DFT results

| Compound | System | Functional | Remark | Result |
|---|---|---|---|---|
| B at the Cu/SiO2 coincidence phase boundary, (111) plane of Cu against the O-terminated (0001) plane of α-quartz SiO2 | most open Cu site, solute density 1/0.66 nm⁻², coincidence cell 4:1, twist 0°, ε(SiO2) = 2.8%, 2.8% | DFT-r2SCAN | not checked against measurements; an idealized interface, with no sites tried inside the SiO2 | segregation energy relative to an interstitial site in bulk Cu (negative = favorable segregation) -3.18 eV |
| N at the coincidence interface of Cu(111) with N-terminated wurtzite AlN(000-1) | one solute atom per 0.72 nm², with AlN strained -2.2% and -2.2% to fit a 13:9 surface-cell match at 13.9° rotation | DFT-r2SCAN | not checked against measurements; an idealized interface, with no sites tried inside the AlN; the cell's two interfaces act on each other across the thin layer | segregation energy at the most stable site, relative to an interstitial site in bulk Cu (negative = favorable segregation) -0.55 eV |